Simulation summary

Crystal & Space group & Case & Theory & Isomer shift δ(¹¹⁹Sn) [mm/s] \\
\hline
SnO(SeO4) & C2/c & - & r2SCAN+rVV10, calibrated & 0.20 \\
Ni$_2$SnAs & No. 187 & element: Sn & r2SCAN, calibrated & 1.86 \\
Eu$_2$SnBr$_6$ & No. 164 & - & r2SCAN+rVV10, calibrated & 4.24 \\
Eu$_2$SnF$_6$ & No. 139 & - & r2SCAN+rVV10, calibrated & 4.61 \\